DFT results

carbon interstitial (C_i) in the vicinity of the SiO2–4H-SiC(11-20) interface, 1.3 Å into the amorphous SiO2 from interface 2, bonded to 1 C + 1 H + 1 O + 1 Si at charge +2, bonded to 1 O + 2 Si at charge -2; r2SCAN (remark: one site in one model; the defect moves or rebonds away from this site; the same calculation in HSE06 missed its lab check); transition level above valence band of 4H-SiC (+2/0): 0.36 eV